Relaxed structures from a DFT study of these cases:
- bis(ethylcyclopentadienyl)ruthenium adsorbed on a full inhibitor layer of butanethiol (bound by BuSH → C4H9S* + ½ H2; 5.7 per nm²) on Ru(0001), with a quarter layer of O in hcp hollows (2×2)
- the reaction Ru(EtCp)2 → C14H17Ru* + H* (by C-H scission, with the H going to the surface's O; Ru(EtCp)2 = bis(ethylcyclopentadienyl)ruthenium) at a full inhibitor layer of butanethiol (bound by BuSH → C4H9S* + ½ H2; 5.7 per nm²) on Ru(0001), with a quarter layer of O in hcp hollows (2×2)
- the reaction Ru(EtCp)2 → C14H17Ru* + H* (by C-H scission, on the surface's metal atoms; Ru(EtCp)2 = bis(ethylcyclopentadienyl)ruthenium) at a full inhibitor layer of butanethiol (bound by BuSH → C4H9S* + ½ H2; 5.7 per nm²) on Ru(0001), with a quarter layer of O in hcp hollows (2×2)
- the reaction [C4H9S]* + Ru(EtCp)2 → EtCp* + [C4H9S]Ru(EtCp) (Ru(EtCp)2 = bis(ethylcyclopentadienyl)ruthenium) at a full inhibitor layer of butanethiol (bound by BuSH → C4H9S* + ½ H2; 5.7 per nm²) on Ru(0001), with a quarter layer of O in hcp hollows (2×2)
- bis(ethylcyclopentadienyl)ruthenium adsorbed on a full inhibitor layer of butanethiol (bound by BuSH → C4H9S* + ½ H2; 5.7 per nm²), less one molecule per cell, on Ru(0001), with a quarter layer of O in hcp hollows (2×2)
- the reaction Ru(EtCp)2 → C14H17Ru* + H* (by C-H scission, on the surface's metal atoms; Ru(EtCp)2 = bis(ethylcyclopentadienyl)ruthenium) at a full inhibitor layer of butanethiol (bound by BuSH → C4H9S* + ½ H2; 5.7 per nm²), less one molecule per cell, on Ru(0001), with a quarter layer of O in hcp hollows (2×2)
- the reaction Ru(EtCp)2 → C14H17Ru* + H* (by C-H scission, with the H going to the surface's O; Ru(EtCp)2 = bis(ethylcyclopentadienyl)ruthenium) at a full inhibitor layer of butanethiol (bound by BuSH → C4H9S* + ½ H2; 5.7 per nm²), less one molecule per cell, on Ru(0001), with a quarter layer of O in hcp hollows (2×2)
- the reaction [C4H9S]* + Ru(EtCp)2 → EtCp* + [C4H9S]Ru(EtCp) (Ru(EtCp)2 = bis(ethylcyclopentadienyl)ruthenium) at a full inhibitor layer of butanethiol (bound by BuSH → C4H9S* + ½ H2; 5.7 per nm²), less one molecule per cell, on Ru(0001), with a quarter layer of O in hcp hollows (2×2)

They can include metastable forms and reference structures, such as a clean host or a free molecule. Learned potentials proposed many of the starting structures, and made any amorphous part.

A slab (C54H108O7Ru113S10), relaxed in r2SCAN+rVV10 with the first 56 atoms held:
292
Lattice="14.2712 0 0 -7.1356 12.3592 0 0 0 32.5" pbc="T T F"
Ru 4.077 0.589 6
Ru 11.213 0.589 6
Ru -0.51 1.471 6
Ru 6.626 1.471 6
Ru 2.039 2.354 6
Ru 9.174 2.354 6
Ru 4.587 3.237 6
Ru 11.723 3.237 6
Ru 0 4.12 6
Ru 7.136 4.12 6
Ru 2.548 5.003 6
Ru 9.684 5.003 6
Ru -2.039 5.885 6
Ru 5.097 5.885 6
Ru 0.51 6.768 6
Ru 7.645 6.768 6
Ru -4.078 7.651 6
Ru 3.058 7.651 6
Ru -1.529 8.534 6
Ru 5.607 8.534 6
Ru 1.019 9.417 6
Ru 8.155 9.417 6
Ru -3.568 10.299 6
Ru 3.568 10.299 6
Ru -1.019 11.182 6
Ru 6.116 11.182 6
Ru -5.606 12.065 6
Ru 1.529 12.065 6
Ru 5.606 0.294 8.126
Ru 12.742 0.294 8.126
Ru 1.019 1.177 8.126
Ru 8.155 1.177 8.126
Ru 3.568 2.06 8.126
Ru 10.703 2.06 8.126
Ru -1.019 2.943 8.126
Ru 6.116 2.943 8.126
Ru 1.529 3.826 8.126
Ru 8.665 3.826 8.126
Ru 4.078 4.708 8.126
Ru 11.213 4.708 8.126
Ru -0.51 5.591 8.126
Ru 6.626 5.591 8.126
Ru 2.039 6.474 8.126
Ru 9.174 6.474 8.126
Ru -2.549 7.357 8.126
Ru 4.587 7.357 8.126
Ru 0 8.239 8.126
Ru 7.136 8.239 8.126
Ru -4.587 9.122 8.126
Ru 2.548 9.122 8.126
Ru -2.039 10.005 8.126
Ru 5.097 10.005 8.126
Ru 0.51 10.888 8.126
Ru 7.645 10.888 8.126
Ru -4.077 11.771 8.126
Ru 3.058 11.771 8.126
Ru 4.096 0.586 10.227
Ru 11.227 0.602 10.237
Ru 6.655 1.451 10.243
Ru 9.165 2.335 10.234
Ru 4.561 3.231 10.248
Ru 11.739 3.222 10.223
Ru -0.009 4.135 10.234
Ru 7.16 4.141 10.228
Ru 9.669 5.033 10.243
Ru -2.023 5.916 10.219
Ru 5.105 5.87 10.246
Ru -1.498 8.519 10.239
Ru -3.588 10.318 10.236
Ru -0.995 11.209 10.222
Ru 6.118 11.185 10.233
Ru 1.514 12.099 10.25
Ru -0.531 1.485 10.263
Ru 2.054 2.365 10.284
Ru 2.554 4.99 10.257
Ru 7.667 6.746 10.255
Ru 0.501 6.799 10.251
Ru -4.094 7.634 10.251
Ru 3.064 7.664 10.26
Ru 5.595 8.537 10.264
Ru 1.005 9.405 10.255
Ru 8.156 9.431 10.256
Ru 3.586 10.283 10.254
Ru -5.594 12.053 10.285
Ru 5.69 0.225 12.324
Ru 0.995 1.197 12.326
Ru 10.772 2.075 12.294
Ru 6.152 2.909 12.282
Ru 8.628 3.877 12.309
Ru 4.047 4.657 12.308
Ru 11.206 4.714 12.264
Ru 6.725 5.499 12.347
Ru -0.597 5.698 12.313
Ru 1.999 6.497 12.313
Ru -2.483 7.323 12.311
Ru 7.177 8.186 12.312
Ru -4.575 9.176 12.323
Ru 5.055 9.929 12.348
Ru -2.014 9.984 12.263
Ru 0.458 10.971 12.316
Ru 3.029 11.809 12.292
Ru 12.686 0.356 12.385
Ru 3.554 2.127 12.415
Ru -1.091 2.876 12.377
Ru 1.619 3.83 12.388
Ru 4.586 7.397 12.377
Ru 2.629 9.149 12.369
Ru 7.723 10.875 12.402
Ru -4.108 11.7 12.367
Ru 9.142 6.358 12.75
Ru 8.101 1.089 12.774
Ru -0.106 8.19 12.755
O -0.075 4.204 13.42
O 4.145 0.531 13.486
O 9.322 2.505 13.542
O 5.104 5.796 13.47
O 1.105 9.585 13.541
O 6.077 11.134 13.479
O -3.948 7.772 13.553
S -0.482 1.462 14.226
S 4.131 8.812 14.228
S 7.53 7.128 14.34
S -5.098 10.744 14.264
S 6.53 2.001 14.379
S 2.662 3.1 14.381
S 10.325 4.972 14.383
S 0.911 6.705 14.35
S -1.632 9.177 14.406
S 2.163 12.097 14.428
H 3.411 5.297 15.089
H -1.099 11.405 15.141
H 10.24 1.8 15.313
H 4.674 4.081 15.302
H 11.358 0.44 15.415
H 1.94 0.535 15.353
H -0.364 3.581 15.351
H 7.169 4.111 15.372
C 3.61 4.283 15.438
H -1.873 5.617 15.395
H 4.902 10.744 15.42
H -3.009 6.964 15.452
H 6.043 9.406 15.543
H 0.219 10.305 15.518
C -0.866 10.411 15.536
C 10.32 0.744 15.58
H 8.445 2.913 15.57
C 7.368 3.067 15.635
C -2.914 5.887 15.601
H 1.505 8.712 15.579
C 4.989 9.678 15.632
C -4.725 11.947 15.62
H -3.641 12.088 15.573
C -0.771 2.614 15.654
H 12.413 2.697 15.739
H 8.155 8.972 15.744
C 1.545 7.644 15.798
H 9.406 7.736 15.764
C 8.329 7.898 15.815
H 2.593 7.356 15.9
H 0.958 2.051 16.765
H -0.323 7.445 16.827
C -0.121 2.118 16.927
C 3.176 4.106 16.882
C -1.43 10.227 16.936
H -2.526 10.255 16.906
C 9.879 0.492 17.012
C 6.812 2.689 16.996
H 5.732 2.877 17.025
H 2.091 4.244 16.952
H 11.003 4.345 17.05
C 10.916 5.436 16.985
H 7.788 6.206 17.007
C 0.737 7.252 17.022
H 6.611 7.494 17.042
C 4.382 9.302 16.964
H 3.314 9.544 16.956
H -6.271 11.383 17.008
C -5.174 11.417 16.965
H 8.827 0.773 17.125
H 6.926 1.61 17.139
H 9.85 5.654 17.119
C 7.69 7.296 17.052
H 4.453 8.219 17.121
H -4.824 10.386 17.094
H -0.468 1.108 17.178
H 3.379 3.079 17.214
H 0.821 6.169 17.176
H 2.799 11.779 17.24
H -1.163 9.237 17.32
H 3.693 6.113 17.437
H -1.309 12.271 17.56
H 10.657 2.341 17.765
H 0.003 4.06 17.833
H 4.958 4.949 17.76
C 3.872 5.098 17.809
H 0.171 11.371 17.813
H 11.778 1.004 17.878
C -0.921 11.302 17.89
H 2.215 0.954 17.953
C 10.725 1.275 18.009
H 7.387 4.497 18.003
H -1.495 5.839 17.974
H 5.016 11.108 17.951
C -0.409 3.075 18.082
H 8.567 3.213 18.124
C 7.491 3.418 18.148
C -2.555 6.067 18.115
H -2.638 7.16 18.056
H 1.107 9.061 18.131
C 5.049 10.026 18.131
C -4.627 12.271 18.105
H -3.534 12.259 18.06
H -1.49 3.217 18.17
H 6.112 9.757 18.17
H 9.374 7.624 18.348
C 1.183 7.977 18.287
C 8.293 7.806 18.356
H 8.173 8.893 18.42
H 2.243 7.771 18.466
C 3.387 4.987 19.247
H 2.313 5.181 19.309
C -1.323 11.04 19.334
H 1.239 2.496 19.372
C 0.153 2.603 19.415
H -0.684 7.831 19.392
H 3.309 9.95 19.418
H -2.402 10.888 19.414
C 10.313 1.048 19.456
C 6.908 3.023 19.497
C -3.003 5.577 19.486
H 7.777 6.057 19.53
C 0.371 7.575 19.512
C 4.373 9.7 19.456
H -6.195 11.84 19.532
C -5.104 11.795 19.467
H 9.27 1.335 19.615
H 5.85 3.291 19.557
H 3.559 3.983 19.644
H 11.358 4.489 19.557
C 7.662 7.143 19.573
H 6.589 7.356 19.617
H -0.265 1.631 19.691
H 6.981 1.943 19.652
H 10.221 5.83 19.672
H 0.424 6.495 19.681
H 4.447 8.631 19.681
H -0.84 10.141 19.723
H -4.809 10.76 19.661
H 3.277 12.355 19.731
H 3.894 5.698 19.903
H -1.054 11.873 19.988
H 10.928 1.633 20.144
H -0.082 3.307 20.217
H 2.438 0.048 20.276
H 7.425 3.516 20.324
H -2.406 6.018 20.287
H 4.818 10.246 20.289
H 0.735 8.07 20.415
H -3.708 8.537 20.423
H 8.114 7.497 20.501
H 7.158 9.859 20.725
C -3.594 8.652 21.491
H -2.907 10.769 21.702
C 7.26 9.874 21.799
C -3.165 9.833 22.17
H -6.299 11.956 22.216
H 10.104 6.635 22.278
H 6.632 7.81 22.386
C -3.837 7.644 22.473
C 7.696 10.981 22.588
C 6.984 8.786 22.682
Ru -5.178 9.327 22.84
H -2.326 12.278 23.47
C -3.137 9.565 23.577
C -3.552 8.205 23.755
C 7.259 9.206 24.023
C 7.697 10.569 23.955
H -3.962 12.156 24.119
C -2.909 11.968 24.339
H 6.508 6.5 24.403
H 8.236 6.697 24.693
H -3.622 7.695 24.704
C -2.686 10.495 24.658
H -1.619 10.323 24.848
H -6.303 11.178 24.804
C 7.244 6.912 25.095
H 4.525 0.24 25.177
C 7.056 8.413 25.275
H -3.205 10.231 25.584
H 6.046 8.608 25.656
H 7.132 6.388 26.045
H 7.746 8.786 26.038

A slab (C54H108O7Ru113S10), relaxed in r2SCAN+rVV10 with the first 56 atoms held:
292
Lattice="14.2712 0 0 -7.1356 12.3592 0 0 0 32.5" pbc="T T F"
Ru 4.077 0.589 6
Ru 11.213 0.589 6
Ru -0.51 1.471 6
Ru 6.626 1.471 6
Ru 2.039 2.354 6
Ru 9.174 2.354 6
Ru 4.587 3.237 6
Ru 11.723 3.237 6
Ru 0 4.12 6
Ru 7.136 4.12 6
Ru 2.548 5.003 6
Ru 9.684 5.003 6
Ru -2.039 5.885 6
Ru 5.097 5.885 6
Ru 0.51 6.768 6
Ru 7.645 6.768 6
Ru -4.078 7.651 6
Ru 3.058 7.651 6
Ru -1.529 8.534 6
Ru 5.607 8.534 6
Ru 1.019 9.417 6
Ru 8.155 9.417 6
Ru -3.568 10.299 6
Ru 3.568 10.299 6
Ru -1.019 11.182 6
Ru 6.116 11.182 6
Ru -5.606 12.065 6
Ru 1.529 12.065 6
Ru 5.606 0.294 8.126
Ru 12.742 0.294 8.126
Ru 1.019 1.177 8.126
Ru 8.155 1.177 8.126
Ru 3.568 2.06 8.126
Ru 10.703 2.06 8.126
Ru -1.019 2.943 8.126
Ru 6.116 2.943 8.126
Ru 1.529 3.826 8.126
Ru 8.665 3.826 8.126
Ru 4.078 4.708 8.126
Ru 11.213 4.708 8.126
Ru -0.51 5.591 8.126
Ru 6.626 5.591 8.126
Ru 2.039 6.474 8.126
Ru 9.174 6.474 8.126
Ru -2.549 7.357 8.126
Ru 4.587 7.357 8.126
Ru 0 8.239 8.126
Ru 7.136 8.239 8.126
Ru -4.587 9.122 8.126
Ru 2.548 9.122 8.126
Ru -2.039 10.005 8.126
Ru 5.097 10.005 8.126
Ru 0.51 10.888 8.126
Ru 7.645 10.888 8.126
Ru -4.077 11.771 8.126
Ru 3.058 11.771 8.126
Ru 4.096 0.586 10.227
Ru 11.227 0.601 10.238
Ru 6.655 1.45 10.244
Ru 9.165 2.335 10.234
Ru 4.561 3.231 10.249
Ru 11.739 3.222 10.223
Ru -0.009 4.135 10.234
Ru 7.16 4.141 10.228
Ru 9.669 5.033 10.242
Ru -2.023 5.916 10.218
Ru 5.105 5.87 10.246
Ru -1.498 8.519 10.238
Ru -3.588 10.319 10.235
Ru -0.995 11.209 10.222
Ru 6.119 11.185 10.233
Ru -0.53 1.484 10.263
Ru 2.055 2.365 10.285
Ru 2.554 4.989 10.257
Ru 7.666 6.745 10.253
Ru 0.501 6.799 10.25
Ru -4.094 7.634 10.251
Ru 3.063 7.664 10.26
Ru 5.594 8.537 10.262
Ru 1.005 9.405 10.255
Ru 8.155 9.432 10.254
Ru 3.586 10.283 10.255
Ru -5.593 12.053 10.287
Ru 1.514 12.099 10.25
Ru 5.688 0.226 12.326
Ru 0.996 1.196 12.327
Ru 10.772 2.074 12.294
Ru 6.152 2.909 12.284
Ru 8.629 3.876 12.308
Ru 4.046 4.657 12.307
Ru 11.207 4.713 12.262
Ru 6.725 5.499 12.347
Ru -0.597 5.699 12.313
Ru 1.999 6.497 12.313
Ru -2.484 7.324 12.309
Ru 7.176 8.187 12.308
Ru -4.576 9.174 12.319
Ru 5.055 9.93 12.349
Ru -2.015 9.983 12.261
Ru 0.457 10.972 12.316
Ru 3.028 11.809 12.292
Ru 12.686 0.355 12.386
Ru 3.554 2.126 12.418
Ru -1.091 2.875 12.376
Ru 1.62 3.829 12.389
Ru 4.585 7.397 12.376
Ru 2.629 9.149 12.37
Ru 7.724 10.874 12.405
Ru -4.107 11.7 12.372
Ru 9.146 6.359 12.742
Ru 8.099 1.089 12.776
Ru -0.106 8.191 12.751
O -0.075 4.203 13.419
O 4.146 0.532 13.492
O 9.322 2.505 13.542
O 5.103 5.797 13.469
O 1.103 9.586 13.541
O 6.078 11.133 13.481
O -3.95 7.774 13.552
S -0.485 1.463 14.227
S 4.129 8.812 14.228
S 0.905 6.704 14.346
S 7.532 7.12 14.326
S -5.094 10.751 14.268
S 6.531 2.004 14.384
S 2.661 3.101 14.386
S 10.326 4.973 14.38
S -1.634 9.175 14.402
S 2.163 12.097 14.429
H 3.4 5.301 15.09
H -1.11 11.407 15.129
H 10.24 1.801 15.31
H -0.38 3.586 15.343
H 4.672 4.094 15.297
H 11.355 0.44 15.421
H 1.892 0.527 15.384
H 7.176 4.115 15.373
C 3.608 4.288 15.439
H -1.878 5.614 15.405
H -3.009 6.966 15.448
H 4.892 10.748 15.421
H 0.208 10.312 15.52
C -0.877 10.416 15.53
C 10.316 0.747 15.581
H 8.448 2.914 15.575
C 7.372 3.071 15.638
C -2.919 5.89 15.602
H 1.488 8.712 15.577
H 6.029 9.408 15.562
C 4.975 9.683 15.638
C -4.76 11.944 15.644
H -3.678 12.104 15.612
C -0.778 2.618 15.652
H 12.405 2.693 15.74
H 8.158 8.964 15.724
C 1.529 7.645 15.796
H 9.402 7.721 15.763
C 8.325 7.889 15.802
H 2.577 7.359 15.903
H 0.958 2.075 16.762
H -0.342 7.449 16.823
C -0.121 2.135 16.927
C 3.186 4.114 16.888
H 3.282 9.556 16.938
H -2.547 10.245 16.886
C -1.451 10.236 16.926
C 9.871 0.501 17.013
C 6.814 2.7 17.002
H 5.735 2.89 17.029
H 2.1 4.248 16.967
C 10.895 5.443 16.983
H 7.775 6.206 17.001
C 0.717 7.25 17.017
C 7.664 7.295 17.029
H 6.584 7.48 16.987
C 4.348 9.31 16.962
H -6.317 11.323 16.993
C -5.22 11.378 16.971
H 8.819 0.784 17.121
H 10.986 4.352 17.052
H 9.827 5.657 17.101
H 4.413 8.227 17.119
H -4.855 10.35 17.08
H -0.46 1.124 17.186
H 6.926 1.622 17.151
H 3.396 3.09 17.222
H 0.798 6.166 17.166
H 2.788 11.789 17.245
H -1.171 9.254 17.322
H 3.7 6.127 17.423
H -1.389 12.285 17.55
H 4.973 4.971 17.742
H 10.645 2.352 17.764
H -0.027 4.09 17.807
C 3.887 5.116 17.802
H 0.121 11.431 17.785
H 11.768 1.018 17.881
C -0.967 11.328 17.875
H 2.105 0.886 18.027
C 10.714 1.287 18.01
H 7.393 4.513 18
H -1.534 5.858 18.003
H 4.981 11.11 17.962
C -0.413 3.099 18.075
H 8.569 3.227 18.129
C -2.598 6.079 18.126
H -2.689 7.172 18.067
H 1.096 9.052 18.135
C 4.999 10.028 18.141
C -4.711 12.207 18.147
H -3.617 12.223 18.119
H -1.496 3.219 18.177
C 7.494 3.435 18.15
H 6.056 9.747 18.204
C 8.216 7.832 18.344
C 1.17 7.967 18.284
H 9.296 7.652 18.392
H 8.09 8.919 18.377
H 2.232 7.758 18.454
C 3.419 5.016 19.246
H 1.27 2.587 19.348
H 2.345 5.207 19.32
C -1.339 11.048 19.323
C 0.181 2.657 19.404
H -0.684 7.832 19.411
H 3.233 9.982 19.397
H -2.41 10.85 19.421
C 10.3 1.062 19.456
C 6.908 3.051 19.502
C -3.071 5.581 19.485
C 7.518 7.196 19.537
H 6.436 7.343 19.461
C 0.369 7.559 19.514
C 4.29 9.706 19.451
H -6.285 11.687 19.544
C -5.192 11.676 19.489
H 9.256 1.345 19.613
H 5.852 3.326 19.56
H 11.303 4.494 19.557
H 10.145 5.819 19.646
H 7.694 6.117 19.569
H 10.403 0.011 19.734
H -0.2 1.674 19.695
H 6.975 1.972 19.665
H 3.601 4.018 19.653
H 0.408 6.476 19.667
H 4.333 8.634 19.666
H -0.809 10.171 19.699
H -4.867 10.644 19.657
H 3.932 5.737 19.889
H -1.095 11.888 19.977
H 10.912 1.649 20.145
H -0.066 3.36 20.202
H 7.428 3.546 20.326
H -2.503 6.026 20.305
H 4.731 10.233 20.298
H -4.813 12.28 20.316
H 0.755 8.037 20.417
H 7.851 7.625 20.484
H -3.916 8.365 20.89
H 6.942 9.849 20.976
H 5.698 7.572 21.559
H -2.903 10.754 21.772
C -4.002 8.22 21.958
H -0.906 9.213 21.975
H 9.145 6.288 22.119
C 7.024 9.898 22.052
H -6.054 11.765 22.387
H -0.527 10.85 22.523
C 9.628 7.121 22.608
C 5.571 7.8 22.619
H 4.526 8.113 22.738
C -1.132 9.966 22.732
C -2.625 10.303 22.727
C 7.702 10.91 22.797
C 6.454 8.956 22.969
C -3.464 9.09 22.96
H 5.148 5.74 23.146
Ru 8.642 8.984 23.193
H 6.851 6.206 23.313
C 5.822 6.544 23.445
H -2.839 11.047 23.501
H -0.829 9.565 23.7
C 9.767 7.303 24.017
C -3.775 8.511 24.232
C 7.562 10.597 24.181
C 6.798 9.396 24.287
H 5.667 6.728 24.51
H 9.4 6.637 24.782
H -6.32 11.175 25.005
H -3.495 8.922 25.191
H 6.51 8.914 25.208

A slab (C50H99O7Ru113S9), relaxed in r2SCAN+rVV10 with the first 56 atoms held:
278
Lattice="14.2712 0 0 -7.1356 12.3592 0 0 0 35" pbc="T T F"
Ru 4.077 0.589 6
Ru 11.213 0.589 6
Ru -0.51 1.471 6
Ru 6.626 1.471 6
Ru 2.039 2.354 6
Ru 9.174 2.354 6
Ru 4.587 3.237 6
Ru 11.723 3.237 6
Ru 0 4.12 6
Ru 7.136 4.12 6
Ru 2.548 5.003 6
Ru 9.684 5.003 6
Ru -2.039 5.885 6
Ru 5.097 5.885 6
Ru 0.51 6.768 6
Ru 7.645 6.768 6
Ru -4.078 7.651 6
Ru 3.058 7.651 6
Ru -1.529 8.534 6
Ru 5.607 8.534 6
Ru 1.019 9.417 6
Ru 8.155 9.417 6
Ru -3.568 10.299 6
Ru 3.568 10.299 6
Ru -1.019 11.182 6
Ru 6.116 11.182 6
Ru -5.606 12.065 6
Ru 1.529 12.065 6
Ru 5.606 0.294 8.126
Ru 12.742 0.294 8.126
Ru 1.019 1.177 8.126
Ru 8.155 1.177 8.126
Ru 3.568 2.06 8.126
Ru 10.703 2.06 8.126
Ru -1.019 2.943 8.126
Ru 6.116 2.943 8.126
Ru 1.529 3.826 8.126
Ru 8.665 3.826 8.126
Ru 4.078 4.708 8.126
Ru 11.213 4.708 8.126
Ru -0.51 5.591 8.126
Ru 6.626 5.591 8.126
Ru 2.039 6.474 8.126
Ru 9.174 6.474 8.126
Ru -2.549 7.357 8.126
Ru 4.587 7.357 8.126
Ru 0 8.239 8.126
Ru 7.136 8.239 8.126
Ru -4.587 9.122 8.126
Ru 2.548 9.122 8.126
Ru -2.039 10.005 8.126
Ru 5.097 10.005 8.126
Ru 0.51 10.888 8.126
Ru 7.645 10.888 8.126
Ru -4.077 11.771 8.126
Ru 3.058 11.771 8.126
Ru 4.09 0.583 10.239
Ru 11.217 0.609 10.229
Ru 6.65 1.449 10.249
Ru 9.166 2.333 10.23
Ru 11.739 3.22 10.228
Ru -0.016 4.125 10.237
Ru 7.145 4.144 10.236
Ru -2.021 5.914 10.232
Ru 5.113 5.877 10.218
Ru -4.089 7.64 10.233
Ru 3.082 7.648 10.247
Ru -1.498 8.52 10.236
Ru 1.014 9.401 10.238
Ru -3.592 10.318 10.237
Ru 3.59 10.287 10.236
Ru -0.993 11.207 10.222
Ru 6.114 11.189 10.232
Ru -0.527 1.495 10.267
Ru 2.047 2.355 10.274
Ru 4.566 3.244 10.264
Ru 2.569 4.994 10.267
Ru 9.666 5.04 10.255
Ru 7.659 6.747 10.265
Ru 0.498 6.8 10.253
Ru 5.576 8.538 10.282
Ru 8.135 9.43 10.264
Ru -5.592 12.041 10.286
Ru 1.512 12.101 10.251
Ru 5.704 0.215 12.331
Ru 12.68 0.328 12.328
Ru 0.986 1.187 12.333
Ru 10.789 2.055 12.306
Ru 6.161 2.902 12.298
Ru 8.641 3.858 12.294
Ru 11.218 4.701 12.276
Ru 6.737 5.543 12.343
Ru -0.598 5.709 12.319
Ru 1.996 6.517 12.32
Ru -2.489 7.325 12.307
Ru 7.155 8.188 12.288
Ru 2.595 9.133 12.285
Ru -4.6 9.165 12.303
Ru -2.014 9.979 12.26
Ru 0.469 10.951 12.32
Ru 3.025 11.785 12.281
Ru 3.573 2.083 12.382
Ru -1.095 2.847 12.434
Ru 1.586 3.843 12.36
Ru 4.057 4.657 12.379
Ru 4.572 7.402 12.422
Ru 5.03 9.93 12.404
Ru 7.72 10.87 12.415
Ru -4.115 11.68 12.391
Ru 9.14 6.351 12.536
Ru 8.111 1.09 12.789
Ru -0.086 8.193 12.769
O -0.081 4.218 13.423
O 4.142 0.522 13.493
O 5.2 5.832 13.532
O -4.06 7.729 13.49
O 6.073 11.182 13.5
O 9.344 2.493 13.555
O 1.172 9.569 13.561
S 3.039 3.557 14.157
S -0.315 1.529 14.287
S 10.192 5.063 14.341
S 4.548 8.727 14.346
S -5.131 10.705 14.3
S 6.545 2.025 14.411
S 0.948 6.736 14.381
S -1.635 9.195 14.404
S 2.152 12.095 14.403
H 6.948 8.235 14.6
H 11.072 1.31 14.938
H -2.374 6.683 15.011
H -1.143 11.462 15.01
H 2.131 0.594 15.19
H 8.315 3.507 15.155
H 0.401 3.619 15.292
C 6.121 8.535 15.274
H 0.208 10.413 15.414
H 4.651 11.335 15.45
C 10.444 0.633 15.518
H 6.7 4.116 15.514
H 4.388 4.984 15.525
C -3.089 6.046 15.531
H 1.578 8.775 15.533
C -0.877 10.501 15.461
C 7.342 3.228 15.551
H 6.361 9.539 15.639
C -4.864 11.966 15.632
C 0.109 2.65 15.696
C 3.514 4.365 15.745
H 2.706 7.459 15.831
C 1.646 7.716 15.776
H -3.806 11.861 15.893
H 2.669 5.012 15.998
H 6.118 6.518 15.977
H -4.376 7.693 15.957
H 12.321 3.097 16.111
H -2.522 5.271 16.06
H 9.848 1.231 16.213
H 0.969 2.181 16.175
C 4.152 11.929 16.22
H 4.519 2.601 16.445
C 5.97 7.516 16.398
C -3.949 6.84 16.495
H -6.814 11.905 16.517
C -1.055 2.776 16.659
H 2.506 10.618 16.67
H 12.085 0.081 16.771
C 3.764 3.31 16.802
H 9.487 6.225 16.846
H 4.944 7.546 16.789
C -5.778 11.692 16.81
H -0.173 7.423 16.882
H -2.475 10.359 16.914
C -1.381 10.422 16.891
H 7.997 1.733 16.954
H 2.85 2.731 16.954
C 7.476 2.697 16.967
C 0.908 7.348 17.05
H 12.982 1.798 17.091
H 7.941 7.957 17.125
H -5.739 10.626 17.063
C 3.385 11.024 17.181
H 5.762 0.177 17.266
H 1.1 6.295 17.295
H -2.262 7.874 17.294
H 6.493 2.5 17.403
H 9.24 3.833 17.41
H -0.623 4.762 17.365
H -1.013 9.51 17.37
H 4.011 10.16 17.43
C 6.947 7.78 17.543
H 0.169 11.759 17.537
C -3.124 7.326 17.682
C -0.911 11.636 17.686
H 1.749 1.218 17.773
C 8.241 3.689 17.838
C -0.761 3.76 17.787
H 7.749 4.668 17.779
H 6.44 9.876 17.851
C 1.739 0.157 18.038
H 5.153 4.438 17.995
H 1.063 9.266 18.013
C 4.193 3.925 18.128
H -4.295 9.097 18.129
H -2.721 6.461 18.222
H 7.029 6.88 18.163
C 1.304 8.221 18.236
H 9.468 0.237 18.26
H 0.192 3.495 18.265
H -4.367 12.273 18.328
H 11.437 4.02 18.363
H 3.471 4.7 18.411
H 2.392 8.192 18.37
C 6.529 8.949 18.422
C 2.967 11.729 18.465
C -3.902 8.214 18.642
C -1.874 3.778 18.827
H 14.036 0.172 18.934
H 5.566 8.752 18.897
H 5.006 2.101 18.986
H 3.843 12.086 19.016
H 9.518 7.679 19.07
H 2.405 11.064 19.127
C 4.288 2.886 19.238
H 7.257 9.121 19.218
C -1.214 11.522 19.173
C -6.337 12.311 19.218
H 12.292 2.799 19.304
C 8.349 3.254 19.292
H 8.86 2.291 19.378
H 3.32 2.403 19.396
H -0.488 7.846 19.397
H -2.289 11.419 19.351
C 0.599 7.784 19.513
H -3.273 8.562 19.466
H -1.689 4.517 19.61
H -0.725 10.643 19.602
H -6.308 11.281 19.575
H 6.27 0.04 19.723
H 7.359 3.143 19.745
H 3.313 6.56 19.65
H 0.84 6.745 19.759
H 8.909 3.98 19.886
H 5.734 5.39 19.999
H 1.062 0.606 20.052
H 4.592 3.338 20.185
C 4.109 6.913 20.288
H 0.88 8.402 20.369
H 2.11 4.576 20.47
C 5.385 6.296 20.473
H 0.46 3.977 20.718
H 8.224 7.331 21.057
C 4.074 8.09 21.096
C 1.435 4.107 21.189
H 3.249 8.783 21.177
H 1.83 3.114 21.412
C 6.148 7.086 21.388
H 7.768 5.757 21.674
C 7.568 6.827 21.779
C 5.329 8.196 21.772
H 0.852 5.914 22.214
Ru 4.333 6.353 22.38
C 1.321 4.953 22.45
H 5.607 8.981 22.459
H 3.914 3.465 22.583
C 3.791 4.382 23.139
C 2.624 5.213 23.14
H 0.647 4.453 23.158
C 7.926 7.288 23.187
H 7.796 8.366 23.297
H 8.966 7.056 23.419
H 7.285 6.798 23.922
C 4.767 4.967 24.005
C 2.895 6.316 24.012
H 5.749 4.57 24.211
H 2.212 7.126 24.224
C 4.211 6.166 24.546
H 4.699 6.841 25.231
